Q: What does rev-vdW-DF2 give for WMoSSe3 (Pm, No. 6) (remark: doubtful)?
A: The mean electron mass is 0.66 m_e.

Task: estimate the r²SCAN result for Y6RuRh5 (Cmmm, No. 65).
Answer: density of states within about 0.4 eV of the Fermi level 0.391 states/eV per atom

Q: What does r²SCAN give for La2YLuO6 (R3, No. 146)?
A: The lattice constant a is 5.940 Å and the lattice constant c is 15.48 Å.

Task: estimate the TM result for niobium-site ruthenium in A15 Nb3Pt (Pm-3n, No. 223) (1 out of 24).
Answer: density of states within about 0.4 eV of the Fermi level 1.051 states/eV per atom

Q: What does PBEsol give for Ba4SrCaO6 (C2/m, No. 12)?
A: The mean electron mass is 0.50 m_e.

Task: estimate the PBEsol result for Ir substituting for Ru in KRuO3 (R-3m) (1 in 8).
Answer: density of states within about 0.4 eV of the Fermi level 0.356 states/eV per atom

Q: What does r²SCAN give for Pt3GeBi5(10-10) surface (P31m, No. 157) (thickness t = 5.7 Å)?
A: The mean distance to the nearest neighbour is 2.598 Å, the distance between the film's outermost nuclei is 3.580 Å and the shortest distance between two atoms is 2.439 Å.

Q: What does LDA give for the neutral rubidium self-interstitial in Rb2LiTiCl6 (P-3m1, No. 164) (30 atoms per supercell)?
A: The net spin moment of the cell is 4 μB and the largest spin moment on one atom is 1.148 μB.

Q: What does PBEsol give for titanium-site tantalum (next to 4 Ru and 4 Ti) in Ti3Ru (Fm-3m, No. 225) (1 out of 24) (remark: doubtful)?
A: The spin polarisation near the Fermi level is 0.25 %.

Task: estimate the HSE06 result for CaPd4In2 (P4_2/mnm, No. 136).
Answer: calculated band gap 0.00 eV

Task: estimate the PBEsol+SOC result for the (10-10) surface of K2AgVCl6 (P-3m1) (5.9 Å film).
Answer: density of states within about 0.2 eV of the Fermi level 0.747 states/eV per atom, largest spin moment on one atom 1.879 μB and largest orbital moment on one atom, in size 0.106 μB

Task: estimate the PBEsol result for Rh3CoNi12 (P4/mmm, No. 123).
Answer: density of states within about 0.4 eV of the Fermi level 1.554 states/eV per atom, spin polarisation near the Fermi level -42.53 %, shear modulus (Hill average) 106.5 GPa, Young's modulus (Hill average) 277.4 GPa, elastic constant C11 320.6 GPa and elastic constant C12 191.7 GPa

Task: estimate the PET-MAD-S 1.6 (machine-learned potential) result for AgAu8Cu6 (R-3, No. 148).
Answer: transverse speed of sound in a polycrystal 1.304 km/s and elastic Debye temperature 172.9 K

Q: What does HSE12s give for V7Co (I4/mmm)?
A: The calculated band gap is 0.00 eV.

Task: estimate the HSE06 result for a neutral missing aluminum atom (site 1 of 3) in Hf2CoAl8 (P4/mmm, No. 123) (33 atoms per supercell).
Answer: density of states within about 0.4 eV of the Fermi level 0.271 states/eV per atom

Q: What does r²SCAN give for Mg2Y3Ag (P4/mmm)?
A: The density of states within about 0.4 eV of the Fermi level is 0.875 states/eV per atom.

Task: estimate the PBEsol result for potassium manganese chloride (KMnCl3) (P2_1/m, No. 11) (remark: not the ground state; doubtful).
Answer: mean electron mass 3.06 m_e

Q: What does r2SCAN+rVV10+SOC give for MoPt2SiGe2(010) surface (Pmc2_1, No. 26) (thickness t = 9.3 Å)?
A: The density of states within about 0.2 eV of the Fermi level is 0.475 states/eV per atom.

Q: What does PET-OMat-S (machine-learned potential) give for TiAuZn2 (F-43m)?
A: The lowest optical phonon at the zone centre (negative if imaginary) is 113.3 cm⁻¹.

Q: What does HISS give for YNi2Zn3 (P6/mmm, No. 191)?
A: The density of states within about 0.4 eV of the Fermi level is 0.426 states/eV per atom.

Task: estimate the PBEsol result for titanium-site strontium (12-fold site) in Ti5Se4 (I4/m, No. 87) (1 out of 15).
Answer: density of states within about 0.4 eV of the Fermi level 0.834 states/eV per atom

Q: What does r2SCAN+rVV10 give for a neutral missing sulfur atom (site 4 of 10) in NbTi2Mo2S10 (Cm, No. 8) (30-atom supercell, referenced to the pure elements) (remark: doubtful: it includes the strain energy of another functional's geometry)?
A: The defect formation energy is 2.37 eV.

Q: What does r2SCAN+rVV10 give for a neutral missing copper atom in RuCo2Cu (P4/mmm, No. 123) (32 atoms per supercell)?
A: The density of states within about 0.4 eV of the Fermi level is 0.562 states/eV per atom, the spin polarisation near the Fermi level is -22.64 %, the net spin moment of the cell is 46.44 μB and the largest spin moment on one atom is 2.154 μB.

Task: estimate the HSE06 result for PdTl2Br2Cl4(100) surface (I4/mmm, No. 139) (thickness t = 10.4 Å).
Answer: calculated smallest direct gap 2.002 eV

Q: What does PBEsol give for a neutral missing zinc atom (site 4 of 6) in ordered ZnSe0.125Te0.875 (Cm, No. 8) (32-atom supercell, referenced to the pure elements) (remark: doubtful)?
A: The defect formation energy is 2.11 eV.

Q: What does PBEsol give for boron-site silicon in Eu3B2O6 (R-3c, No. 167) (1 out of 8)?
A: The lattice constant a is 8.953 Å, the lattice constant c is 12.11 Å, the mean distance from the doped site to its 3 nearest neighbours is 1.688 Å and the change in volume per atom is -0.939 %.

Q: What does PBEsol give for B substituting for Si in AgAlSiO4 (I-4) (1 in 5)?
A: The net spin moment of the cell is 1 μB and the largest spin moment on one atom is 0.134 μB.

Task: estimate the r²SCAN result for CaLa2Ag6 (P6/mmm, No. 191).
Answer: lattice constant a 8.284 Å and lattice constant c 3.683 Å

Task: estimate the PBEsol result for Sn substituting for V in Sc2VAlO6 (R3) (1 in 4).
Answer: density of states within about 0.4 eV of the Fermi level 0.280 states/eV per atom, spin polarisation near the Fermi level 99.99 %, net spin moment of the cell 7 μB and largest spin moment on one atom 1.677 μB

Q: What does r2SCAN+SOC give for zinc-site gallium (site 2 of 5) in Ba2CuZn7 (P-4m2, No. 115) (7.14% Ga substitution)?
A: The density of states within about 0.4 eV of the Fermi level is 0.520 states/eV per atom.

Q: What does PET-OMAD-S (machine-learned potential) give for In6NP4As (R3, No. 146)?
A: The volume is 23.8 Å³/atom.

Q: What does PBEsol give for a neutral aluminum antisite on the scandium site (site 2 of 2) in YSc4AlN6 (C2/m, No. 12) (36 atoms per supercell)?
A: The calculated widest gap near the Fermi level is 0.263 eV and the calculated gap between filled and empty levels is 0.263 eV.